| crystal | space group | system | functional | remark | result |
|---|---|---|---|---|---|
| hexagonal LiNbTe<sub>2</sub> | P6<sub>3</sub>/mmc, no. 194 | neutral tellurium antisite on the lithium site (TeLi), 32-atom simulation cell | MS0 | doubtful | net spin magnetization integrated over the cell 1.003 μ_B; largest on-site spin moment 0.217 μ_B |
| epsilon-FeSi(001) surface | - | 4.4 Å thick film | DFT (PBEsol) | doubtful | WF 4.64 eV |
| orthorhombic CoPS | Pmn2<sub>1</sub>, no. 31 | neutral sulfur antisite on the phosphorus site (SP), 24-site supercell, all Δμ = 0 relative to the elemental phases | MACE-MPA-0 (machine-learned potential) | - | formation energy E<sub>f</sub> 0.71 eV |
| Ti<sub>2</sub>RuSi<sub>2</sub> | - | slab cut parallel to the (100) plane, thickness: approx. 9 Å, indexing: ordered cell, substitution: Hf for outermost Ti | DFT (PBEsol) | - | D(E) averaged from about 0.2 eV below to about 0.2 eV above E<sub>F</sub> 0.610 states/eV per atom |
| orthorhombic Co<sub>3</sub>Si(100) surface | Pmmn, no. 59 | 5.9 Å thick film | HSEsol | - | net magnetic moment μ 1.34 Bohr magnetons per atom |
| hexagonal YNi<sub>2</sub>In(10-10) surface | P6<sub>3</sub>/mmc, no. 194 | 11.3 Å thick film | DFT (PBEsol) | - | WF 3.56 eV |
| tetragonal Mo<sub>5</sub>B<sub>2</sub>As | I4/mcm, no. 140 | - | hybrid DFT (HSE06) | - | D(E) averaged from about 0.4 eV below to about 0.4 eV above E<sub>F</sub> 0.541 states/eV per atom |
| SrGa4O7 | C2/c | P substituting for O (site 1 of 4), 1 in 14 | DD-r2SCANH | doubtful: a missing or small moment may come from starting with too little spin, or none | calculated highest occupied to lowest unoccupied eigenvalue gap 0.000 eV |